Computed values

compound, symmetry, system, method, remark, result, measured
Al6NP2As3, #156, -, PET-OMat-S (machine-learned potential), -, lowest optical-branch frequency at the BZ center (negative for an imaginary mode) 47.86 1/cm, -
CaMgAl, P4/nmm, at 2 GPa, GGA-PBEsol, doubtful, density of states within about 0.2 eV of the Fermi energy 0.403 states/eV per atom, -
In-Cu compound In5Cu, #164, -, r²SCAN, -, ρ × λ parallel to the c axis 7.842 10⁻¹⁶ Ω m², -
Ni3C (nickel carbide), #167, biaxially strained by +2% in the (10-10) plane, r²SCAN, -, c lattice constant 13.08 Å; ρ 8.009 g/cc; mean NN distance 1.869 Å; shortest bond length from Ni to its first coordination sphere 1.868 Å; longest center-to-vertex distance in the Ni coordination polyhedron 1.884 Å; out-of-plane strain normal to (10-10) -2.203 %, "unstrained Ni3C (rhombohedral, R-3c): a = 4.553, c = 12.92 Å (hexagonal axes); unstrained Ni3C (trigonal, R-3c): density 7.957 g/cm³"
ordered Sr0.75Ca0.25Se2, #3, -, PET-OMat-S (machine-learned potential), -, formation enthalpy -1.30 eV atom⁻¹, -
Mg2HgZn2Se5, I-4m2, at 1.5 GPa, HSE, -, computed Eg 1.99 eV, -
Y2O2Te (yttrium oxytelluride), #139, -, DFT-LDA, -, cell volume per atom 18.0 Å³ per atom, -
NbCu, P4/mmm, -, r²SCAN, -, basal-plane resistivity due to electron-phonon scattering at 300 K 11.76 μΩ-cm; ρph(300 K) along c 24.02 μΩ-cm; e-ph coupling constant 0.679; electron MFP at 300 K 4.707 nm, -
K3ClBr2, P-3m1, at 0.5 GPa, GGA-PBEsol, without LO-TO splitting, highest phonon wavenumber at q = 0 (without LO–TO splitting) 171 1/cm, -
Mo-Cu-Pt compound Mo4CuPt3, #38, -, GGA-PBEsol, -, computed Eg 0.00 eV, -
Sn3Ge2C, #119, [001] axis strained uniaxially by -1%, revTPSS, -, computed Eg 0.00 eV, -
Cd2Zn4S3Se3, #156, -, mTASK, -, CBM effective mass 0.21 mₑ, -